{"compound": "WC-type niobium nitride", "system": "(11-20) slab, 13.3 Å thick layer", "method": "PBE", "density of states N(E) averaged over approximately EF ± 0.2 eV [states/eV per atom]": 0.395}
{"compound": "RuIrNiCu", "space_group": "No. 25", "system": "(110) slab, 6.5 Å thick layer", "method": "PBE", "density of states N(E) averaged over approximately EF ± 0.2 eV [states/eV per atom]": 1.246}
{"compound": "TiTaGe2Si2", "space_group": "F222", "system": "(110) surface, 4.2 Å film", "method": "PBEsol", "density of states N(E) averaged over approximately EF ± 0.2 eV [states/eV per atom]": 0.598}
{"compound": "Ta2W", "space_group": "No. 69", "system": "(100) slab, 4.8 Å thick layer", "method": "LDA", "density of states N(E) averaged over approximately EF ± 0.2 eV [states/eV per atom]": 0.834}
{"compound": "V3B4", "space_group": "No. 71", "system": "(100) slab, 4.4 Å thick layer", "method": "r2SCAN", "density of states N(E) averaged over approximately EF ± 0.2 eV [states/eV per atom]": 0.515}
{"compound": "δ-titanium nitride", "system": "(110) slab, 5.9 Å thick layer", "method": "PBEsol", "density of states N(E) averaged over approximately EF ± 0.2 eV [states/eV per atom]": 0.490}
{"compound": "copper", "system": "(001)-oriented film, thickness ≈ 7 Å, Sb substituted for the outermost Cu", "method": "PBEsol", "density of states N(E) averaged over approximately EF ± 0.2 eV [states/eV per atom]": 0.286}
{"compound": "LaAuAl3", "space_group": "I4mm", "system": "(100) surface, 6.5 Å film", "method": "vdW-DF-cx", "density of states N(E) averaged over approximately EF ± 0.2 eV [states/eV per atom]": 0.595}
{"compound": "In3Sr", "space_group": "No. 194", "system": "(0001) slab, 5.0 Å thick layer", "method": "PBEsol", "remark": "doubtful", "density of states N(E) averaged over approximately EF ± 0.2 eV [states/eV per atom]": 0.649}
{"compound": "MoTi", "space_group": "No. 221", "system": "(110) slab, 8.8 Å thick layer", "method": "WC", "density of states N(E) averaged over approximately EF ± 0.2 eV [states/eV per atom]": 1.173}
{"compound": "TiGaSb", "space_group": "No. 43", "system": "(100) slab, 3.9 Å thick layer", "method": "PBEsol", "density of states N(E) averaged over approximately EF ± 0.2 eV [states/eV per atom]": 0.650}
{"compound": "C11b niobium disilicide", "method": "r2SCAN", "density of states N(E) averaged over approximately EF ± 0.2 eV [states/eV per atom]": 0.285, "average Fermi velocity [10⁵ m/s]": 7.329}
{"compound": "Co4SiGe", "space_group": "No. 11", "system": "(010) slab, 7.4 Å thick layer", "method": "PBEsol", "density of states N(E) averaged over approximately EF ± 0.2 eV [states/eV per atom]": 1.050, "spin polarization near EF [%]": -49.64, "largest local magnetic moment (spin contribution) [μ_B]": 1.280}
{"compound": "Cu3Sn", "space_group": "P63/mmc", "system": "(0001) surface, 6.4 Å film", "method": "WC", "density of states N(E) averaged over approximately EF ± 0.2 eV [states/eV per atom]": 0.401}
{"compound": "CuAlAsI", "space_group": "No. 160", "system": "two-dimensional crystal, layer count 1", "method": "PBE+D3(BJ)", "density of states N(E) averaged over approximately EF ± 0.2 eV [states/eV per atom]": 0.633}
{"compound": "PtCu", "space_group": "No. 187", "system": "(11-20) slab, 4.1 Å thick layer", "method": "PBE", "density of states N(E) averaged over approximately EF ± 0.2 eV [states/eV per atom]": 1.290}
{"compound": "NbAsP", "system": "(100)-oriented film, film thickness ~8 Å, plane indexed on the ordered lattice", "method": "LDA", "density of states N(E) averaged over approximately EF ± 0.2 eV [states/eV per atom]": 0.415}
{"compound": "Bi3Se4", "space_group": "No. 166", "system": "two-dimensional crystal, layer count 1", "method": "r2SCAN", "density of states N(E) averaged over approximately EF ± 0.2 eV [states/eV per atom]": 0.347}
{"compound": "nickel(II) telluride", "system": "(10-10)-oriented film, thickness ≈ 10 Å, Se substituted for the outermost Te", "method": "LDA", "density of states N(E) averaged over approximately EF ± 0.2 eV [states/eV per atom]": 0.614}
{"compound": "marcasite iron ditelluride", "space_group": "No. 58", "system": "(001) slab, 7.8 Å thick layer", "method": "PBEsol", "remark": "doubtful", "density of states N(E) averaged over approximately EF ± 0.2 eV [states/eV per atom]": 0.991}
{"compound": "WTiO4", "space_group": "No. 119", "method": "PBE", "density of states N(E) averaged over approximately EF ± 0.2 eV [states/eV per atom]": 0.290}
{"compound": "Lu", "space_group": "P63/mmc", "method": "LDA", "density of states N(E) averaged over approximately EF ± 0.2 eV [states/eV per atom]": 1.645, "average Fermi velocity [10⁵ m/s]": 3.025}
{"compound": "manganese disulfide", "space_group": "No. 205", "system": "(001) slab, 5.4 Å thick layer", "method": "PBEsol", "remark": "doubtful", "density of states N(E) averaged over approximately EF ± 0.2 eV [states/eV per atom]": 0.247, "spin polarization near EF [%]": -77.82}
{"compound": "1T-vanadium ditelluride", "method": "r2SCAN+D3(BJ)", "density of states N(E) averaged over approximately EF ± 0.2 eV [states/eV per atom]": 0.741, "average Fermi velocity [10⁵ m/s]": 2.446, "spin polarization near EF [%]": 74.09, "largest local magnetic moment (spin contribution) [μ_B]": 1.608}
{"compound": "Sn", "system": "(100) film, about 12 Å thick, with Sb for the outermost Sn", "method": "PBE", "remark": "doubtful: the k-mesh, or the interpolation on it, may be too coarse", "density of states N(E) averaged over approximately EF ± 0.2 eV [states/eV per atom]": 0.503}
{"compound": "hexagonal close-packed manganese", "system": "(0001) slab, 4.0 Å thick layer", "method": "PBEsol", "remark": "doubtful", "density of states N(E) averaged over approximately EF ± 0.2 eV [states/eV per atom]": 1.345}
{"compound": "pyrite-type palladium diselenide", "system": "(010) slab, 12.7 Å thick layer", "method": "PBE", "density of states N(E) averaged over approximately EF ± 0.2 eV [states/eV per atom]": 0.461}
{"compound": "bcc tungsten", "system": "(111) slab, 16.4 Å thick layer", "method": "PBEsol", "density of states N(E) averaged over approximately EF ± 0.2 eV [states/eV per atom]": 0.488}
{"compound": "PtSeTe", "space_group": "No. 156", "system": "(11-20) slab, 9.8 Å thick layer", "method": "optB88-vdW", "density of states N(E) averaged over approximately EF ± 0.2 eV [states/eV per atom]": 0.191}
{"compound": "CoTi", "system": "(110)-oriented film, ≈8-Å-thick layer", "method": "r2SCAN", "density of states N(E) averaged over approximately EF ± 0.2 eV [states/eV per atom]": 0.779}
{"compound": "nickel germanide", "system": "(001)-oriented film, thickness ≈ 9 Å, Si substituted for the outermost Ge", "method": "r2SCAN", "remark": "doubtful", "density of states N(E) averaged over approximately EF ± 0.2 eV [states/eV per atom]": 0.500}
{"compound": "hcp scandium", "space_group": "No. 194", "system": "(10-10) slab, 5.7 Å thick layer", "method": "PBEsol", "density of states N(E) averaged over approximately EF ± 0.2 eV [states/eV per atom]": 1.570}